Simulation summary

Q: What does PBE+D3 give for Au3Br2I in #139 (remark: doubtful: it includes the strain energy of another functional's geometry)?
A: The formation energy from the elements is 0.02 eV per atom.

Task: estimate the PBE+D3(BJ) result for WHf2ReS5Se3 in #6.
Answer: formation energy from the elements -0.95 eV per atom

Task: estimate the PET-OMat-S (machine-learned potential) result for ZrNbN2 in #164.
Answer: formation energy from the elements -1.15 eV per atom

Task: estimate the MACE-MPA-0 (machine-learned potential) result for CdCuSn2O6 in #146.
Answer: formation energy from the elements -1.39 eV per atom

Q: What does LAK give for PdAu in Fd-3m (remark: doubtful: it includes the strain energy of another functional's geometry)?
A: The formation energy from the elements is -0.04 eV per atom.

Q: What does PET-OMat-S (machine-learned potential) give for Sr2Ag2CTe in #187?
A: The formation energy from the elements is 0.03 eV per atom.

Q: What does r²SCAN give for WSbO5 in Pnma (remark: doubtful: it includes the strain energy of another functional's geometry)?
A: The formation energy from the elements is -1.66 eV per atom.

Task: estimate the PBE result for MgCdZn4O6 in P3m1 (remark: doubtful: it includes the strain energy of another functional's geometry).
Answer: formation energy from the elements -1.52 eV per atom

Q: What does MACE-MPA-0+D3(BJ) (machine-learned potential) give for cubic perovskite barium metastannate (input structure in space group P4mm)?
A: The formation energy from the elements is -2.46 eV per atom.

Q: What does PET-OMat-S+D3(BJ) (machine-learned potential) give for Hf3Ge3Si6N16 in #1?
A: The formation energy from the elements is -1.00 eV per atom.

Q: What does PBE+D3(BJ) give for ordered Cd0.5Hg0.5Se in #123 (input structure in space group P4/mmm) (remark: doubtful: it includes the strain energy of another functional's geometry)?
A: The formation energy from the elements is -0.29 eV per atom.

Task: estimate the PET-MAD-S 1.6 (machine-learned potential) result for a sheet of TaSnSe4.
Answer: formation energy from the elements -0.64 eV per atom